First-principles data

Within r²SCAN, Hf_Y in YAlO3 (R32, No. 155) (substituted fraction x = 1/8) is found to have a theoretical maximum gap around the Fermi energy of 3.942 eV and a theoretical HOMO-LUMO gap of 0.883 eV. Si_In in HgIn (R-3m, No. 166) (4% Si doping, +2.4% biaxial strain in the (0001) plane) was studied in AM05, where its electronic DOS in a window of about ±0.4 eV centered on the Fermi energy equals 0.384 states/eV per atom. Within r²SCAN, ZrSnGeSiO8 (P-1, No. 2) is found to have an enthalpy of formation of -2.47 eV per atom. IrNiCu (P3m1, No. 156) was studied in GGA-PBEsol, where its electronic DOS in a window of about ±0.4 eV centered on the Fermi energy equals 1.210 states/eV per atom, its electron spin polarization in an energy window around EF equals -17.57 % and its max. atomic spin moment ms equals 0.465 μ_B. Within revTPSS, Sb substituting for Si in Ge3Si3N8 (P-6) (1 in 6) (remark: doubtful: it includes the strain energy of another functional's geometry) is found to have a substitution energy of 6.14 eV. Within PBE+D3(BJ), a (110) slab of B1 LiCl (20.0 Å thick film) is found to have an ionisation energy of 6.78 eV. Within WC, CdZn5O6 (P3m1) is found to have a theoretical HOMO-LUMO gap of 0.130 eV. Neutral As_Ga in CuAu-ordered Ga2PAs (32 atoms/cell) was studied in GGA-PBEsol, where its mean outward displacement of first-shell atoms from the defect site equals 0.131 Å and its largest host-atom relaxation distance equals 0.194 Å.